Calculated properties

Hf3Tc3ZnGe2 (P-62m); r2SCAN; volume: 16.4 Å³/atom